Computed values

| formula | space group | functional | result | observed |
|---|---|---|---|---|
| AlY4N3 | P63/mmc, #194 | r2SCAN | density 5.05 g/cm³; energy above competing phases 86 meV/atom; cohesive energy 5.82 eV/atom; states at Fermi level 0.25 per eV per atom | - |
| MnZr3(P2O7)4 | P1 | r2SCAN | density 3.08 g/cm³; energy above competing phases 36 meV/atom; cohesive energy 5.84 eV/atom | - |
| Al2Sr2O5 | Ima2, #46 | r²SCAN+rVV10 | density 4.63 g/cm³; energy above competing phases 34 meV/atom; cohesive energy 6.11 eV/atom | - |
| Ti5Mg4AgO16 | P1, #1 | r2SCAN | density 4.03 g/cm³; energy above competing phases 108 meV/atom; cohesive energy 5.81 eV/atom | - |
| Sc5Sn3 | P63/mcm | r²SCAN+rVV10 | density 5.20 g/cm³; energy above competing phases -84 meV/atom; cohesive energy 4.72 eV/atom; states at Fermi level 0.62 per eV per atom | - |
| chalcopyrite ZnSiAs2 | I-42d | r2SCAN | density 4.71 g/cm³; energy above competing phases -107 meV/atom; cohesive energy 3.24 eV/atom | density = 4.715 g/cm³ (chalcopyrite, X-ray) |
| Th3Pd5-type Er3Si5 | - | r2SCAN | density 7.03 g/cm³; energy above competing phases 10 meV/atom; states at Fermi level 0.31 per eV per atom | - |
| TiGeO4 | Cmmm | r²SCAN+rVV10 | density 5.20 g/cm³; energy above competing phases 13 meV/atom; cohesive energy 6.02 eV/atom | - |
| Ga5RhNp | P4/mmm, #123 | r2SCAN | density 9.02 g/cm³; energy above competing phases -34 meV/atom; cohesive energy 4.00 eV/atom; states at Fermi level 0.32 per eV per atom | - |
| Sr3Nb4O12 | Im-3m | r2SCAN | density 5.36 g/cm³; energy above competing phases 3 meV/atom; cohesive energy 6.56 eV/atom; states at Fermi level 0.19 per eV per atom | - |
| AlNaP2S6 | Fdd2, #43 | r2SCAN | density 2.14 g/cm³; energy above competing phases -34 meV/atom; cohesive energy 3.69 eV/atom | - |
| NbGa26As27 | F-43m | r2SCAN | density 5.27 g/cm³; energy above competing phases 44 meV/atom; cohesive energy 3.34 eV/atom; states at Fermi level 0.00 per eV per atom | - |
| rock-salt ScSb | Fm-3m, #225 | r2SCAN | density 5.44 g/cm³; cohesive energy 4.41 eV/atom; states at Fermi level 0.144 per eV per atom | cohesive energy = 774 kJ/mol (heats of formation) |
| SnK2O2 | P-1, #2 | r²SCAN+rVV10 | density 3.59 g/cm³; energy above competing phases -7 meV/atom; cohesive energy 3.78 eV/atom | - |
| Mg3NaKO4 | P-1, #2 | r2SCAN | density 2.71 g/cm³; energy above competing phases 68 meV/atom; cohesive energy 4.39 eV/atom | - |
| AlZn3Hf2 | Pmm2, #25 | r2SCAN | density 9.62 g/cm³; energy above competing phases 5 meV/atom; cohesive energy 3.81 eV/atom; states at Fermi level 0.40 per eV per atom | - |